Calculations on cubic AlCuCoV in F4̄3m, no. 216 with r²SCAN yield an intraband plasma frequency of 0.66 eV, an rms band velocity at the Fermi level of 1.29 ×10⁵ m/s and a product of electrical resistivity ρ and carrier mean free path λ of 158 ×10⁻¹⁶ Ω m².
Calculations on monoclinic Bi₃CaS₆ in P2₁/m, no. 11 with r2SCAN+rVV10 yield an intraband plasma frequency of 1.09 eV, an rms band velocity at the Fermi level of 1.99 ×10⁵ m/s, a product of electrical resistivity ρ and carrier mean free path λ of 88.4 ×10⁻¹⁶ Ω m², a smallest principal plasma frequency of 0.56 eV, a maximum plasma frequency of 1.56 eV and a ρλ product along the best axis of 45.4 ×10⁻¹⁶ Ω m².
With r²SCAN, we obtain for monoclinic Cu₂PdY₂ in C2/m, no. 12 an intraband plasma frequency of 3.62 eV, an rms band velocity at the Fermi level of 4.01 ×10⁵ m/s, a product of electrical resistivity ρ and carrier mean free path λ of 16.4 ×10⁻¹⁶ Ω m², a smallest principal plasma frequency of 3.16 eV, a maximum plasma frequency of 4.13 eV and a ρλ product along the best axis of 13.4 ×10⁻¹⁶ Ω m².
Calculations on NbPt2Cu in Pmmn with r²SCAN yield an intraband plasma frequency of 3.96 eV, an rms band velocity at the Fermi level of 4.58 ×10⁵ m/s, a product of electrical resistivity ρ and carrier mean free path λ of 15.2 ×10⁻¹⁶ Ω m², a smallest principal plasma frequency of 3.77 eV, a maximum plasma frequency of 4.23 eV and a ρλ product along the best axis of 14.4 ×10⁻¹⁶ Ω m².
With r²SCAN, we obtain for orthorhombic In₅Rh₆La in Cmmm, no. 65 an intraband plasma frequency of 3.29 eV, an rms band velocity at the Fermi level of 4.84 ×10⁵ m/s, a product of electrical resistivity ρ and carrier mean free path λ of 23.5 ×10⁻¹⁶ Ω m², a smallest principal plasma frequency of 3.03 eV, a maximum plasma frequency of 3.55 eV and a ρλ product along the best axis of 17.6 ×10⁻¹⁶ Ω m².
With r2SCAN+rVV10, we obtain for orthorhombic BiSnInSr in Pmmm, no. 47 an intraband plasma frequency of 6.35 eV, an rms band velocity at the Fermi level of 10.3 ×10⁵ m/s, a product of electrical resistivity ρ and carrier mean free path λ of 13.4 ×10⁻¹⁶ Ω m², a smallest principal plasma frequency of 5.16 eV, a maximum plasma frequency of 7.00 eV and a ρλ product along the best axis of 11.8 ×10⁻¹⁶ Ω m².
With r²SCAN, we obtain for TaNbAuZn in Cmm2 an intraband plasma frequency of 5.14 eV, an rms band velocity at the Fermi level of 5.81 ×10⁵ m/s, a product of electrical resistivity ρ and carrier mean free path λ of 11.9 ×10⁻¹⁶ Ω m², a smallest principal plasma frequency of 4.31 eV, a maximum plasma frequency of 5.53 eV and a ρλ product along the best axis of 9.97 ×10⁻¹⁶ Ω m².
Calculations on rhombohedral Y₄P₂Se in R3̄m, no. 166 with r2SCAN+rVV10 yield an intraband plasma frequency of 2.52 eV, an rms band velocity at the Fermi level of 4.10 ×10⁵ m/s, a product of electrical resistivity ρ and carrier mean free path λ of 33.2 ×10⁻¹⁶ Ω m², a smallest principal plasma frequency of 1.82 eV, a maximum plasma frequency of 2.81 eV and a ρλ product along the best axis of 26.8 ×10⁻¹⁶ Ω m².
With r²SCAN, we obtain for monoclinic Pd₆SbAs₂ in C2/m, no. 12 an intraband plasma frequency of 3.85 eV, an rms band velocity at the Fermi level of 4.58 ×10⁵ m/s, a product of electrical resistivity ρ and carrier mean free path λ of 16.7 ×10⁻¹⁶ Ω m², a smallest principal plasma frequency of 3.31 eV, a maximum plasma frequency of 4.54 eV and a ρλ product along the best axis of 13.5 ×10⁻¹⁶ Ω m².
With r²SCAN, we obtain for tetragonal EuBa₂O₄ in I4/mmm, no. 139 an intraband plasma frequency of 1.87 eV, an rms band velocity at the Fermi level of 4.03 ×10⁵ m/s, a product of electrical resistivity ρ and carrier mean free path λ of 57.5 ×10⁻¹⁶ Ω m², a smallest principal plasma frequency of 0.02 eV, a maximum plasma frequency of 2.29 eV and a ρλ product along the best axis of 38.3 ×10⁻¹⁶ Ω m².
Calculations on Fe3Al in Pm-3n with r²SCAN yield an intraband plasma frequency of 5.40 eV, an rms band velocity at the Fermi level of 5.17 ×10⁵ m/s, a product of electrical resistivity ρ and carrier mean free path λ of 10.6 ×10⁻¹⁶ Ω m² and a degree of transport spin polarisation of 75 %.
Calculations on cubic IrMgLi₂ in P4̄3m, no. 215 with r²SCAN yield an intraband plasma frequency of 5.32 eV, an rms band velocity at the Fermi level of 7.06 ×10⁵ m/s and a product of electrical resistivity ρ and carrier mean free path λ of 13.0 ×10⁻¹⁶ Ω m².